Calculated properties

- DyVO4 (space group I4_1/a, No. 88): r2SCAN minimum V–O interatomic distance 1.72 Å, minimum Dy–O interatomic distance 2.35 Å
- Mo2O2(PO4)(P2O7) (space group P-1, No. 2): r²SCAN+U minimum P–O interatomic distance 1.48 Å, minimum Mo–O interatomic distance 1.66 Å
- PdAg4 (space group C2/m, No. 12): r2SCAN shortest Ag–Ag bond length 2.79 Å, minimum Pd–Ag interatomic distance 2.80 Å
- Li2PbMgCl6 (space group R3, No. 146): r2SCAN minimum Li–Cl interatomic distance 2.45 Å, minimum Mg–Cl interatomic distance 2.52 Å, minimum Pb–Cl interatomic distance 2.84 Å